Simulation summary

Formula; System; Functional; Remark; Result
single Nb atom on freestanding monolayer 1H-WSe₂ with a V_W defect; at the global minimum of the potential energy surface; r2SCAN+rVV10; -; "vertical displacement from the sheet midplane, upward positive 0.00 Å; net Bader charge of Nb 1.50 e; nearest-neighbour Nb–Se distance 2.57 Å; nearest-neighbour Nb–W distance 3.29 Å"
Al/h-BN free-standing monolayer with a pentagon-heptagon grain boundary, tilt angle 21.8°, homoelemental N-N bonds (one Al atom); at the global minimum of the potential energy surface; r2SCAN+rVV10; -; "vertical displacement from the sheet midplane, upward positive 1.75 Å; net Bader charge of Al 1.67 e; local magnetic moment on the Al atom from Hirshfeld partitioning 0.79 μB; net magnetic moment (spin) 1 μB; nearest-neighbour Al–N distance 1.79 Å"
Mg/GaSe monolayer with one upper-face Se monovacancy (one Mg atom, no substrate); binding site reached from above the sheet; r2SCAN+rVV10; this method missed its lab check; vertical displacement from the sheet midplane, upward positive 2.98 Å
Ca adatom on a free-standing 1H-WS₂ monolayer containing a single top-layer S vacancy; transition state for permeation through the layer; r2SCAN+rVV10; -; "vertical displacement from the sheet midplane, upward positive -0.59 Å; net Bader charge of Ca 1.19 e; local magnetic moment on the Ca atom from Hirshfeld partitioning 0.00 μB; net magnetic moment (spin) 0 μB; nearest-neighbour Ca–S distance 2.38 Å; nearest-neighbour Ca–W distance 2.45 Å"
one Na atom on free-standing monolayer 1H-MoTe2 with O in place of one Te of the upper face; where it lands from below; r2SCAN+rVV10; this method missed its lab check; vertical displacement from the sheet midplane, upward positive -4.02 Å
one Rh atom on free-standing monolayer 1H-NbS2 with one S vacancy in the upper face; at the transition state for passing through; rev-vdW-DF2; -; "vertical displacement from the sheet midplane, upward positive -0.69 Å; net Bader charge of Rh -0.10 e; local magnetic moment on the Rh atom from Hirshfeld partitioning 0.00 μB; net magnetic moment (spin) 0 μB; nearest-neighbour Rh–S distance 2.29 Å; nearest-neighbour Rh–Nb distance 2.61 Å"
Na adatom on free-standing single-layer 1T-PtSe₂ with a V_Pt monovacancy; initial adsorption site, atom arriving from below; r2SCAN+rVV10; this method missed its lab check; vertical displacement from the sheet midplane, upward positive -2.24 Å
one Cu atom on free-standing monolayer 1H-MoS2 with one S vacancy in the upper face, at 6% biaxial tension; at the transition state for passing through; r2SCAN+rVV10; -; "vertical displacement from the sheet midplane, upward positive 0.00 Å; net Bader charge of Cu 0.33 e; local magnetic moment on the Cu atom from Hirshfeld partitioning 0.01 μB; net magnetic moment (spin) 1 μB; nearest-neighbour Cu–S distance 2.06 Å; nearest-neighbour Cu–Mo distance 2.49 Å"
Cr adatom on a free-standing 1H-TaS₂ monolayer containing a single top-layer S vacancy; binding site reached from above the sheet; rev-vdW-DF2; the same calculation in r2SCAN+rVV10 missed its lab check; vertical displacement from the sheet midplane, upward positive 1.99 Å
Ni single atom + V_S(top) in free-standing 1T-PtS₂ monolayer; initial adsorption site, atom arriving from below; r2SCAN+rVV10; this method missed its lab check; vertical displacement from the sheet midplane, upward positive -2.12 Å
one Mo atom on suspended single-layer 1H-MoS₂ with a pair of neighbouring V_S in the upper face; transition state for permeation through the layer; r2SCAN+rVV10; -; "vertical displacement from the sheet midplane, upward positive 0.55 Å; net Bader charge of Mo 0.66 e; local magnetic moment on the Mo atom from Hirshfeld partitioning 0.81 μB; net magnetic moment (spin) 2 μB; nearest-neighbour Mo–S distance 2.37 Å; nearest-neighbor Mo-Mo distance 2.44 Å"
one Sb atom on free-standing monolayer 1H-WS2 with two neighbouring S vacancies in the upper face; where it lands from below; r2SCAN+rVV10; this method missed its lab check; vertical displacement from the sheet midplane, upward positive -4.00 Å
V adatom on a free-standing 1H-WS₂ monolayer with a nearest-neighbour S divacancy in the top layer; initial adsorption site, atom arriving from below; r2SCAN+rVV10; this method missed its lab check; vertical displacement from the sheet midplane, upward positive -2.98 Å
Ir single atom + V_S(top) in free-standing 1T-SnS₂ monolayer; transition state for permeation through the layer; r2SCAN+rVV10; -; "vertical displacement from the sheet midplane, upward positive 0.52 Å; net Bader charge of Ir -0.25 e; local magnetic moment on the Ir atom from Hirshfeld partitioning 0.15 μB; net magnetic moment (spin) 1 μB; nearest-neighbour Ir–S distance 2.28 Å; nearest-neighbour Ir–Sn distance 2.54 Å"
Ir/h-BN free-standing monolayer with a pentagon-heptagon grain boundary, tilt angle 21.8°, homoelemental N-N bonds (one Ir atom); transition state for permeation through the layer; r2SCAN+rVV10; the highest hop lies on one face, not in the crossing; "vertical displacement from the sheet midplane, upward positive 1.89 Å; net Bader charge of Ir 0.13 e; local magnetic moment on the Ir atom from Hirshfeld partitioning 0.66 μB; net magnetic moment (spin) 1 μB; nearest-neighbour Ir–N distance 1.97 Å; nearest-neighbour Ir–B distance 2.35 Å"
single Bi atom on freestanding monolayer 1H-WSe₂ with a V_W defect; at the global minimum of the potential energy surface; r2SCAN+rVV10; -; "vertical displacement from the sheet midplane, upward positive 0.00 Å; net Bader charge of Bi 1.08 e; local magnetic moment on the Bi atom from Hirshfeld partitioning 0.01 μB; net magnetic moment (spin) 1 μB; nearest-neighbour Bi–Se distance 2.74 Å; nearest-neighbour Bi–W distance 3.27 Å"
Pd/InSe monolayer with one upper-face Se monovacancy (one Pd atom, no substrate); binding site reached from above the sheet; r2SCAN+rVV10; this method missed its lab check; vertical displacement from the sheet midplane, upward positive 2.90 Å
Zn/GaS monolayer with one upper-face S monovacancy (one Zn atom, no substrate); transition state for permeation through the layer; r2SCAN+rVV10; -; "vertical displacement from the sheet midplane, upward positive -3.71 Å; net Bader charge of Zn 0.79 e; local magnetic moment on the Zn atom from Hirshfeld partitioning 0.19 μB; net magnetic moment (spin) 0 μB; nearest-neighbour Zn–S distance 2.32 Å; nearest-neighbour Zn–Ga distance 2.67 Å"
K adatom on a free-standing 1H-TaS₂ monolayer containing a single top-layer S vacancy; transition state for permeation through the layer; rev-vdW-DF2; -; "vertical displacement from the sheet midplane, upward positive -0.29 Å; net Bader charge of K 0.71 e; local magnetic moment on the K atom from Hirshfeld partitioning 0.00 μB; net magnetic moment (spin) 0 μB; nearest-neighbour K–S distance 2.70 Å; nearest-neighbour K–Ta distance 3.22 Å"
one Fe atom on suspended single-layer 1H-WSe₂ with a pair of neighbouring V_Se in the upper face; binding site reached from above the sheet; r2SCAN+rVV10; this method missed its lab check; vertical displacement from the sheet midplane, upward positive 1.77 Å
Bi single atom + V_Se(top) in free-standing 1T-PtSe₂ monolayer; binding site reached from above the sheet; r2SCAN+rVV10; this method missed its lab check; vertical displacement from the sheet midplane, upward positive 1.66 Å
single Ag atom on freestanding monolayer 1H-WSe₂ with a V_W defect; binding site reached from above the sheet; r2SCAN+rVV10; this method missed its lab check; vertical displacement from the sheet midplane, upward positive 0.15 Å
Ru adatom on monolayer 1H-MoS₂ (free-standing, one S vacancy in the upper face) under 4% biaxial tension; transition state for permeation through the layer; r2SCAN+rVV10; -; "vertical displacement from the sheet midplane, upward positive -1.58 Å; net Bader charge of Ru 0.13 e; local magnetic moment on the Ru atom from Hirshfeld partitioning 0.57 μB; net magnetic moment (spin) 2 μB; nearest-neighbour Ru–S distance 2.17 Å; nearest-neighbour Ru–Mo distance 2.47 Å"
Sc adatom on a free-standing 1H-NbS₂ monolayer containing a single top-layer S vacancy; initial adsorption site, atom arriving from below; rev-vdW-DF2; the same calculation in r2SCAN+rVV10 missed its lab check; vertical displacement from the sheet midplane, upward positive -2.65 Å